First-principles data

## B2 ScIr, (1 1 1) surface plane, half a plane of Ir termination above Sc
r²SCAN results
work function: 3.79 eV

## Ca2PdAuAs2 [P-6m2], (10-10) surface plane, half a plane of Ca termination above PdAs
r²SCAN results
work function: 2.74 eV

## ZrRuIrGa [F-43m], (111) surface, ending in Zr over Ir
r²SCAN results
work function: 2.94 eV

## La2AuGaAl6 [P4mm], (001) surface, ending in Ga over 2 Al
r²SCAN results
work function: 4.61 eV

## Nb2Ru [P-3m1], (0001) surface plane, Ru termination above Nb and Nb
r²SCAN results
work function: 4.35 eV

## Ru2MnAl [Fm-3m], (1 1 1) surface plane, Ru termination above Al
r²SCAN results
work function: 4.17 eV

## CuIn [P6/mmm], (0001) surface plane, half a plane of In termination above Cu3In
r²SCAN results
work function: 4.32 eV

## Ta3Cr3C [Fd-3m], (1 0 0) surface plane, Ta termination above 2 Cr
r²SCAN results
work function: 4.03 eV